DFT results

## Ru2N (I41/amd)
PET-OMAD-S (machine-learned potential) results
average volume per atom: 11.0 Å³ per atom